Calculated properties

With HSE06 ΔSCF on r²SCAN+rVV10 geometries, we obtain for a surface Hf atom (bonded to 4 O, 2 F and H, and to B of the adsorbate; 1.0 Å below the adsorbate-free surface's top heavy atom) beside reacted B2H6 (rearranged) on monoclinic HfO2 with a fluorinated (001) face carrying bridging fluorine at an areal density of 7.6 nm⁻² (at a coverage of 0.95/nm²) (remark: its lab check passed, but had no case like this; one of several forms of this termination; the surface is metastable, as it has a lower form; its calibration, in a metal, may not carry over; other products may be lower; less sure for a transition metal in a compound) a core-level Hf 4f7/2 binding energy (from the vacuum level of the adsorbate-free surface, calibrated to one measured line) of 23.13 eV.